Computed values

MACE-MPA-0 (machine-learned potential) predicts that triclinic C8 Co1 La6 Rh1 [P1̄, no. 2] has a bulk modulus of 89 GPa.
PBEsol gives monoclinic Al8 Ge1 Ir2 [C2/m, no. 12] a bulk modulus of 133 GPa.
MACE-MPA-0 (machine-learned potential) gives orthorhombic Au1 S3 Ta1 [Cmcm, no. 63] a bulk modulus of 84 GPa.
PET-OMat-S+D3(BJ) (machine-learned potential) gives triclinic Au1 Ga1 Te3 [P1̄, no. 2] a bulk modulus of 31 GPa.
PET-OMat-S (machine-learned potential) predicts that V2CuAu3 [Pm] has a bulk modulus of 118 GPa.
SOGGA gives monoclinic Cu1 P3 Si2 [Cm, no. 8] a bulk modulus of 108 GPa.
PBEsol gives trigonal Al1 N6 Nb1 W4 [P3m1, no. 156] a bulk modulus of 273 GPa.
PBEsol gives monoclinic Ca2 Ge3 O8 [C2/m, no. 12] a bulk modulus of 141 GPa.
PBEsol predicts that orthorhombic Bi2 Pt1 [Pnnm, no. 58] has a bulk modulus of 91 GPa.
PET-OMat-S (machine-learned potential) predicts that NiAs-type ZrTe [P6₃/mmc, no. 194] has a bulk modulus of 97 GPa.
SOGGA gives monoclinic ordered HgSe₀.₅S₀.₅ [Cm, no. 8] a bulk modulus of 56 GPa.
Stillinger-Weber (force field) gives triclinic Cd3 S4 Se2 Zn3 [P1, no. 1] a bulk modulus of 70 GPa.
PBEsol gives rhombohedral Au2 Pd1 Sn3 [R3̄c, no. 167] a bulk modulus of 100 GPa.
MACE-MPA-0 (machine-learned potential) predicts that rhombohedral Ba1 Ca2 In2 Mg2 [R3̄m, no. 166] has a bulk modulus of 25 GPa.
PET-OMat-S (machine-learned potential) predicts that tetragonal Ga5 Ir1 Ti1 [P4/mmm, no. 123] has a bulk modulus of 104 GPa.
MACE-MPA-0 (machine-learned potential) gives orthorhombic Al3 Fe3 Mn2 [Immm, no. 71] a bulk modulus of 143 GPa.
PET-MAD-S 1.6 (machine-learned potential) predicts that Ti2V3Al [Amm2] has a bulk modulus of 126 GPa.
PBEsol predicts that rhombohedral Bi1 Mg1 O3 [R3, no. 146] has a bulk modulus of 116 GPa.
rVV10 predicts that AsNF2 [Cmc21] has a bulk modulus of 17 GPa.
PBEsol predicts that NiAg2Al5 [R3m] has a bulk modulus of 104 GPa.
PET-MAD-S 1.6 (machine-learned potential) gives cubic ordered Ta₀.₅Nb₀.₅W₀.₅Mo₀.₅ [F4̄3m, no. 216] a bulk modulus of 164 GPa.
PBEsol gives BaAg2InSe4 [I-42m] a bulk modulus of 47 GPa.
PBEsol predicts that tetragonal Fe1 La1 P2 Ru1 [I4̄m2, no. 119] has a bulk modulus of 129 GPa.
EAM (force field) gives rhombohedral Mo1 Ta7 [R3̄m, no. 166] a bulk modulus of 200 GPa.
PET-OMat-S (machine-learned potential) gives InGaSe2 [P-1] a bulk modulus of 12 GPa.
PBEsol predicts that trigonal Ag2 Al1 Cu2 [P3m1, no. 156] has a bulk modulus of 127 GPa.
SevenNet-l3i5 (machine-learned potential) gives tetragonal Br5 In1 Na4 [I4/m, no. 87] a bulk modulus of 17 GPa.
r2SCAN predicts that NbRuN [P4/nmm] has a bulk modulus of 298 GPa.
PBEsol gives ZnCdO2 [Cm] a bulk modulus of 123 GPa.
SevenNet-0+D3(BJ) (machine-learned potential) gives monoclinic Mg1 O4 Si1 Zn1 [P2/m, no. 10] a bulk modulus of 163 GPa.
PBEsol gives monoclinic ordered WGe₀.₅Si₁.₅ [P2₁/m, no. 11] a bulk modulus of 221 GPa.
PBEsol gives hexagonal As1 Be1 Li1 [P6₃mc, no. 186] a bulk modulus of 74 GPa.